Computed values

[r2SCAN meta-GGA] Al2 Co1 Pt1 (P2_1, #4): atomic volume = 13.5 Å³ per atom
[PET-OMAD-S (machine-learned potential)] PdIn2 (Fddd): atomic volume = 20.0 Å³ per atom
[r²SCAN+SOC] LaPd2SbP (P4/nmm): atomic volume = 20.5 Å³ per atom
[PET-OMAD-S (machine-learned potential)] C1 N2 Ti4 (P1, #1): atomic volume = 10.7 Å³ per atom